Computed values

Formula  Symmetry  Theory  Calculated E_g [eV]
CdHgZn2Te4  P3m1, trigonal  evGW0@PBEsol  0.96
Cs2Sb2STe3  P1  HSE06 hybrid DFT  1.88
Hf4AuGeN2  P-6m2, hexagonal  HSE06 hybrid DFT  0.00
V3CuN  Pm-3m, cubic  LAK  0.00